DFT results

At the HSE06 hybrid DFT level, rhombohedral PbNiO3 (lead nickel oxide) (R3c) shows a calculated min. direct gap of 1.34 eV and a volumetric mass density of 8.88 g/cm³.
At the DFT (PBE) level, Gd(OH)3 (P63/m) shows a calculated min. direct gap of 3.33 eV.
According to r2SCAN meta-GGA, monoclinic Fe2O3 (iron oxide) (Cm) has a calculated min. direct gap of 1.04 eV. Experimentally, Fe2O3 (corundum, R-3c) has a smallest direct gap of 2.58 eV (photoelectrochemical spectral response).
At the HSE06 hybrid DFT level, AlPO4 (R-3m) shows a calculated min. direct gap of 7.07 eV.